Calculated properties

1. dissociation of adsorbed CH3C(CH)C(CH2)CH3 into adsorbed CH3C(C)C(CH2)CH3 and H on Ru(0001): harmonic transition-state theory on RPBE//rev-vdW-DF2 log10 k_fwd (s⁻¹) at 200 °C 11.4, log10 k_fwd (s⁻¹) at 300 °C 11.7, log10 k_fwd (s⁻¹) at 400 °C 12.0, log₁₀(k_−1/s⁻¹), reverse step, per site with θ = 1 for each reacting adsorbate, T = 300 °C 8.1
2. Mo(110) surface reaction step Al(CH3)2(s) + MoO2F2(s) → Al(CH3)2F(s) + MoO2F(s), with (s) denoting an adsorbed surface species: harmonic transition-state theory on rev-vdW-DF2 (remark: this method missed its lab check on barriers; only an estimate, as no saddle converged) log10 of the forward rate coefficient in s⁻¹ per surface site at 200 °C, for unit coverages of the reactants 8.7, log10 of the forward rate coefficient in s⁻¹ per surface site at 300 °C, for unit coverages of the reactants 9.3, log10 of the forward rate coefficient in s⁻¹ per surface site at 400 °C, for unit coverages of the reactants 9.8